DFT results

Formula  Space group  Case  Theory  Remark  Result
rhombohedral Sn4SbP2  #166  -  r2SCAN meta-GGA  doubtful  density of states within about 0.2 eV of the Fermi energy 0.322 states/eV per atom
orthorhombic Ni3Sn2Sb (110)  #63  5.9 Å thin film  r2SCAN meta-GGA  -  WF 4.5 eV
monoclinic LiLa2NbO6 (010)  #14  11.5 Å thin film  r2SCAN meta-GGA  -  E_surf 1.1 J/m²
tetragonal Sc2HfIn3  #123  -  r2SCAN+SOC  -  density of states within about 0.4 eV of the Fermi energy 0.765 states/eV per atom
tetragonal Y2MnSe4  #141  In substituting for Mn, sublattice concentration 1/4  HSE06 hybrid DFT  doubtful: it includes the strain energy of another functional's geometry  energy of substitution 1.4 eV
cubic AgSbH6  #225  -  HSE06 hybrid DFT  -  calculated bandgap 0.0 eV
tetragonal LaRhSiN (100)  #129  5.9 Å thin film  HSE06 hybrid DFT  -  WF 3.4 eV
cubic CoPd7  #225  neutral H interstitial, 32-atom simulation cell  BEEF-vdW  -  density of states within about 0.4 eV of the Fermi energy 1.353 states/eV per atom; spin polarization P close to the Fermi level -42.17 %; total spin moment per cell 18.06 μB; largest atomic spin magnetic moment 2.154 μB